{"compound": "amorphous InGaZnO4 of low density (4.75 g/cm³)", "system": "O atom (bonded to 2 In and 1 Zn; 3.70 Å from the defect) at interstitial H (charge -1; as a hydroxyl; nearest metals Ga at 2.4 Å, Zn at 2.6 Å, In at 2.8 Å, Zn at 3.3 Å and Zn at 3.4 Å)", "method": "HSE06 on r2SCAN geometries", "remark": "such values missed their lab check; a learned potential made the glass; metals trap two of the electrons, and in HSE06 such forms are almost never as stable as charge +1; includes a lasting rearrangement of the glass", "¹⁷O QCC (C_Q) [MHz]": 3.06}
{"compound": "Ga-Zn-O in the amorphous phase (Ga:Zn at. ratio 5:1)", "system": "O atom (bonded to 3 Ga; 2.84 Å from the defect) at an O vacancy holding two H (charge 0; as two H on metals; the missing O was bonded to 2 Ga and 2 Zn; nearest metals Zn at 1.8 Å, Ga at 2.0 Å, Ga at 2.1 Å, Zn at 2.3 Å and Ga at 3.3 Å)", "method": "DFT-r2SCAN", "remark": "such values missed their lab check; a learned potential made the glass", "¹⁷O QCC (C_Q) [MHz]": -5.15, "EFG asymmetry parameter η": 0.85}
{"compound": "In-Ga-O in the amorphous phase (In:Ga at. ratio 1:1)", "system": "O atom (bonded to 3 In and 1 Ga at 1.93 to 2.43 Å), pristine, quenched model 2", "method": "HSE06 on r2SCAN geometries", "remark": "such values missed their lab check; a learned potential made the glass", "¹⁷O QCC (C_Q) [MHz]": -4.24}